Task: estimate the r2SCAN molecular dynamics result for one impact of a neutral 5 eV O atom on bare monoclinic HfO2(-111) (incident along the normal, on a line that passes 0.80 Å from O 1.2 Å below the top and 1.59 Å from Hf 1.2 Å below the top, slab at 0 K, depths below the host's highest atom, negative above it) (remark: the total energy wasn't well conserved; one trajectory, not a mean).
Answer: projectile's kinetic energy 1.2 fs into the simulation 5.08 eV, projectile's kinetic energy 9.2 fs into the simulation 5.20 eV, projectile's kinetic energy 17.1 fs into the simulation 5.40 eV, projectile's kinetic energy 24.8 fs into the simulation 5.48 eV, projectile's kinetic energy 32.8 fs into the simulation 5.16 eV and projectile's kinetic energy 40.7 fs into the simulation 1.04 eV

Q: What does r2SCAN molecular dynamics give for one impact of a neutral 6.8 eV Xe atom on uncovered Pt(111) substrate (projectile launched 45° from the normal, aimed to miss one top-layer platinum atom by 0.94 Å and another by 1.90 Å, 0 K substrate, depths taken from the highest host atom, negative above it) (remark: one trajectory, not a mean)?
A: The projectile's kinetic energy 1.3 fs into the simulation is 6.87 eV, the projectile's kinetic energy 24 fs into the simulation is 6.90 eV, the projectile's kinetic energy 44.4 fs into the simulation is 6.93 eV, the projectile's kinetic energy 64.8 fs into the simulation is 6.82 eV, the projectile's kinetic energy 85.7 fs into the simulation is 6.02 eV and the projectile's kinetic energy 103.9 fs into the simulation is 4.84 eV.

Q: What does r2SCAN molecular dynamics give for one impact of a neutral 25 eV He atom on uncovered W(100) substrate (perpendicular impact on a slab at 0 K, lateral offsets of 0.70 Å from an uppermost W and 1.57 Å from W lying 1.5 Å below the top, depth positive below the highest host atom) (remark: one trajectory, not a mean)?
A: The projectile's kinetic energy 10.8 fs into the simulation is 20.17 eV, the projectile's kinetic energy 12.8 fs into the simulation is 21.32 eV, the projectile's kinetic energy 18.9 fs into the simulation is 21.44 eV, the projectile's kinetic energy 25 fs into the simulation is 21.12 eV, the projectile's kinetic energy 31.4 fs into the simulation is 23.39 eV and the projectile's kinetic energy 37.2 fs into the simulation is 23.60 eV.

Task: estimate the r2SCAN molecular dynamics result for one impact of a neutral 25 eV Ar atom on bare Si(100), with buckled dimers (p(2×2)) (incident along the normal, on a line that passes 1.31 Å from Si 0.7 Å below the top and 0.90 Å from Si 1.4 Å below the top, slab at 0 K, depths below the host's highest atom, negative above it) (remark: one trajectory, not a mean).
Answer: projectile's kinetic energy 1.2 fs into the simulation 25.02 eV, projectile's kinetic energy 7.1 fs into the simulation 24.92 eV, projectile's kinetic energy 13 fs into the simulation 24.27 eV, projectile's kinetic energy 19.1 fs into the simulation 21.74 eV, projectile's kinetic energy 25.9 fs into the simulation 14.22 eV and projectile's kinetic energy 27.5 fs into the simulation 12.21 eV

Task: estimate the r2SCAN molecular dynamics result for one impact of a neutral 66 eV Ar atom on (0001) face of graphite (normal impact, aim point at in-plane distances of 0.70 and 0.72 Å from two outermost-layer C atoms, sample at 0 K, depths referenced to the topmost host atom, negative outward) (remark: one trajectory, not a mean).
Answer: projectile's kinetic energy 0.7 fs into the simulation 66.02 eV, projectile's kinetic energy 4.4 fs into the simulation 65.67 eV, projectile's kinetic energy 8 fs into the simulation 62.85 eV, projectile's kinetic energy 11.9 fs into the simulation 51.09 eV, projectile's kinetic energy 15.5 fs into the simulation 31.87 eV and projectile's kinetic energy 16.5 fs into the simulation 26.28 eV